First-principles data

Task: estimate the r2SCAN+rVV10 result for europium(II) iodide (EuI2) (space group P2_1/c).
Answer: effective mass of electrons 1.00 mₑ

Q: What does r2SCAN meta-GGA give for Rb4MgF6 (space group R-3c)?
A: The effective mass of electrons is 0.56 mₑ.

Task: estimate the HSE06 hybrid DFT result for Tl-2212 (Tl-2212).
Answer: effective mass of electrons 1.40 mₑ

Q: What does r2SCAN meta-GGA give for LiBa2Fe2N3 (space group C2/c)?
A: The effective mass of electrons is 2.40 mₑ.

Q: What does r2SCAN meta-GGA give for Rb3Pd2F7 (space group I4/mmm)?
A: The effective mass of electrons is 4.10 mₑ.

Q: What does r2SCAN+rVV10 give for Cs3YNp2Se6 (space group C2/m)?
A: The effective mass of electrons is 0.44 mₑ.

Task: estimate the r2SCAN meta-GGA result for dysprosium titanate (Dy2Ti2O7) (space group Fd-3m).
Answer: effective mass of electrons 1.20 mₑ

Q: What does r2SCAN+rVV10 give for K3CePu2Se6 (space group C2/m)?
A: The effective mass of electrons is 17.00 mₑ.

Q: What does r2SCAN+rVV10 give for VSeCl (space group C2/m)?
A: The effective mass of electrons is 4.10 mₑ.

Q: What does r2SCAN+rVV10 give for K2AuSbCl6 (space group P1)?
A: The effective mass of electrons is 1.30 mₑ.

Task: estimate the r2SCAN meta-GGA result for PaPuO4 (space group R-3m).
Answer: effective mass of electrons 3.60 mₑ

Task: estimate the r2SCAN+U result for MgCoPdO4 (space group Imma).
Answer: effective mass of electrons 0.80 mₑ

Q: What does r2SCAN meta-GGA give for PdZrF6 (space group Fm-3m)?
A: The effective mass of electrons is 32.00 mₑ.

Q: What does r2SCAN meta-GGA give for Cu2CdSiTe2S2 (space group C2)?
A: The effective mass of electrons is 0.17 mₑ.

Q: What does r2SCAN+rVV10 give for C20H14Cl2 (space group P2_1/c)?
A: The effective mass of electrons is 3.30 mₑ.

Task: estimate the r2SCAN meta-GGA result for Sr3Si8P14 (space group P21/c).
Answer: effective mass of electrons 0.98 mₑ